Calculated properties

intermediate minimum on the potential energy surface for the gas-phase ligand exchange WOF4 + AlH3 → WH(O)F3 + AlH2F, singlet, with both the old and the new bonds by ωB97X-V → tungsten–aluminum interatomic distance for the additional bond joining the reactants 3.03 angstrom, W-Al Mayer bond order (extra bond between the reactants) 0.16, net charge of the first reactant fragment from Hirshfeld population analysis -0.08 e